Computed values

## 4H-SiC(0001) with each outermost Si atom capped by a single OH, Mo(CO)6 adsorbed, surface cell area 0.98 nm²
r²SCAN+rVV10 results
remark: on the hexagonally stacked one of this polytype's two terraces
d_min(O_molecule–H_surface): 2.36 Å
net Bader charge on the adsorbed molecule: 0.00 e

## amorphous Si3N4 with surface densities of 4.3 NH2 and 4.3 NH per nm², MoO2Cl2 adsorbed on a full inhibitor layer of pivalic acid (bound by tBuCOOH + NH2* → C5H9O2* + NH3; 3.4 per nm²), less one molecule per cell,, surface cell area 1.16 nm²
r²SCAN+rVV10 results
remark: one patch of a glass that a learned potential made; the slab has a lower form
d_min(O_molecule–H_surface): 2.00 Å
d_min(Mo_molecule–N_surface): 2.34 Å
z(Mo, precursor) − z(top heavy atom, undisturbed layer): -2.3 Å
net Bader charge on the adsorbed molecule: -0.19 e

## OH-terminated amorphous SiO2 (4.1 OH nm⁻²), MoO2Cl2 adsorbed on a full inhibitor layer of acetylacetone (enol) (bound by Hacac → C5H7O2* + H*; 0.7 per nm²), surface cell area 1.45 nm²
r²SCAN+rVV10 results
remark: one patch of a glass that a learned potential made; the slab has a lower form
d_min(O_molecule–H_surface): 1.96 Å
z(Mo, precursor) − z(top heavy atom, undisturbed layer): -2.4 Å
net Bader charge on the adsorbed molecule: 0.00 e

## OH-terminated amorphous Al2O3 (7.2 OH nm⁻²), W(CO)6 adsorbed on a full inhibitor layer of (dimethylamino)trimethylsilane (bound by SiMe3(NMe2) + H* → SiC3H9* + C2H7N; 2.7 per nm²), surface cell area 1.11 nm²
r²SCAN+rVV10 results
remark: one patch of a glass that a learned potential made; the slab has a lower form
d_min(O_molecule–H_surface): 2.21 Å
z(W, precursor) − z(top heavy atom, undisturbed layer): 1.4 Å
net Bader charge on the adsorbed molecule: -0.03 e

## OH-terminated amorphous Ta2O5 (4.7 OH nm⁻²), H2O adsorbed on a full inhibitor layer of butylphosphonic acid (bound by BuPO3H2 + OH* → PC4H10O3* + H2O; 4.7 per nm²), surface cell area 1.27 nm²
r²SCAN+rVV10 results
remark: one patch of a glass that a learned potential made; the reference surface relaxed to a lower form; the slab has a lower form
d_min(O_molecule–H_surface): 1.59 Å
d_min(H_molecule–O_surface): 1.81 Å
net Bader charge on the adsorbed molecule: 0.02 e

## OH-terminated amorphous HfO2 (6.7 OH nm⁻²), MoO2Cl2 adsorbed on a full inhibitor layer of 3-hexyne (bound by hexyne + H* → C6H11*; 2.5 per nm²), surface cell area 1.19 nm²
r²SCAN+rVV10 results
remark: one patch of a glass that a learned potential made
d_min(O_molecule–H_surface): 2.19 Å
z(Mo, precursor) − z(top heavy atom, undisturbed layer): 0.4 Å
net Bader charge on the adsorbed molecule: -0.02 e

## Cu2O(100) with 5.6 bridging OH/nm² (model of native copper oxide), tricarbonyl(trimethylenemethane)ruthenium adsorbed on a full inhibitor layer of 3-hexyne (bound by hexyne + H* → C6H11*; 2.8 per nm²), surface cell area 1.43 nm²
r²SCAN+rVV10 results
d_min(O_molecule–H_surface): 2.19 Å
z(Ru, precursor) − z(top heavy atom, undisturbed layer): 1.4 Å
net Bader charge on the adsorbed molecule: -0.01 e

## amorphous MoO3 surface bearing 4.1 OH groups per square nanometer, a model of the native oxide on Mo metal, trimethoxy(propyl)silane adsorbed, surface cell area 1.46 nm²
r²SCAN+rVV10 results
remark: one patch of a glass that a learned potential made
d_min(O_molecule–H_surface): 1.52 Å
net Bader charge on the adsorbed molecule: 0.09 e

## TiN(111), with a full layer of O in the places of the next N, and H on one O in three, tricarbonyl(cycloheptatriene)molybdenum adsorbed, 0.93 nm² cell
r²SCAN+rVV10 results
d_min(O_molecule–H_surface): 2.11 Å
net Bader charge on the adsorbed molecule: 0.03 e

## amorphous WO3 surface bearing 4.1 OH groups per square nanometer, a model of the native oxide on W metal, acetic acid adsorbed, surface cell area 1.46 nm²
r²SCAN+rVV10 results
remark: one patch of a glass that a learned potential made
d_min(O_molecule–H_surface): 1.64 Å
d_min(H_molecule–O_surface): 1.75 Å
net Bader charge on the adsorbed molecule: 0.05 e